First-principles data

BEEF-vdW on rev-vdW-DF2 geometries run on unmodified titanium (0001), ordered monolayer of the thiol C6H6S (R-SH → RS* + ½ H2, R = phenyl), 4.49 molecules per nm², 2 per cell (remark: this kind of calculation missed its lab check; r2SCAN+rVV10's magnetism here may be an artefact; such changes were mostly too negative; a ring has leant over, and binds through its carbons; without spin, though the layer may be magnetic) finished: ΔΦ = -1.55 eV